Calculations on a nanosheet of HfZrS<sub>2</sub>Se<sub>2</sub> (-2% biaxial strain in its plane) with HSE03 yield an electron affinity χ of 5.13 eV. Calculations on Zr<sub>5</sub>CAs<sub>4</sub> (No. 166) (at 6 GPa) with PBEsol yield a unit cell dimension a of 3.607 Å, a lattice parameter c of 46.68 Å, a crystallographic density D<sub>x</sub> of 7.272 g/cm³, an average nearest-neighbour interatomic distance of 2.566 Å and an average of the 6 shortest interatomic distances from the As site of 2.658 Å. With PET-OMat-S (machine-learned potential), we obtain for tantalum nitride (TaN) (No. 194) (-1.5% biaxial strain in the (0001) plane) a lowest ω<sub>opt</sub>(Γ) (< 0 if imaginary) of 122.5 1/cm. Calculations on Li<sub>2</sub>Sr<sub>6</sub>SbAsO<sub>12</sub> (No. 148) (-0.8% biaxial strain in the (11-20) plane) with r²SCAN yield a CBM effective mass of 0.46 m₀. With rVV10, we obtain for Co<sub>2</sub>Au<sub>3</sub>In<sub>3</sub> (No. 156) (+3% uniaxial strain along [0001]) (remark: doubtful) an E<sub>strain</sub> of 0.784 meV/atom. With PBE, we obtain for Hf<sub>3</sub>Sn<sub>3</sub>N<sub>8</sub> (No. 166) (+2% biaxial strain in the (11-20) plane) an E<sub>strain</sub> of 11.95 meV/atom and an average in-plane stress (tensile positive) of 6.869 GPa. Calculations on Cs<sub>4</sub>CdAsP (No. 160) with r²SCAN yield an average volume per atom of 47.1 Å³/atom. With PBE, we obtain for Zr<sub>3</sub>Ge<sub>3</sub>N<sub>8</sub> (No. 146) a calculated E<sub>g</sub>^dir of 1.320 eV. With r²SCAN, we obtain for Hf<sub>2</sub>Ti<sub>2</sub>AlN<sub>3</sub> (No. 194) an average volume per atom of 12.5 Å³/atom. With PBE+U, we obtain for Tl<sub>2</sub>CoP<sub>2</sub>O<sub>7</sub> (No. 113) a unit cell dimension a of 8.073 Å and a lattice parameter c of 6.118 Å. With Stillinger-Weber (force field), we obtain for ordered ZnS<sub>0.8</sub>Se<sub>0.2</sub> (No. 160) (-0.5% uniaxial strain along [1-100]) an average volume per atom of 20.4 Å³/atom. With PBE, we obtain for Ir<sub>11</sub>Ni (No. 187) (at 4 GPa) a relative volume variation of -1.166 %. Calculations on NiCoAl2 (P4/mmm) with PBE yield a magnetic moment of 0.13 μB/atom. Calculations on In<sub>4</sub>Al<sub>2</sub>P<sub>5</sub>As (No. 6) with HSE06@PBE yield a calculated electronic band gap of 1.48 eV. With HSE06@PBE, we obtain for a nanosheet of ordered AlSe<sub>0.5</sub>S<sub>0.5</sub> (remark: doubtful) an E<sub>vac</sub> − E<sub>VBM</sub> of 6.60 eV. Calculations on wurtzite GaAs (P63mc) with MACE-MPA-0 (machine-learned potential) yield an elastic tensor component C<sub>44</sub> of 25.80 GPa.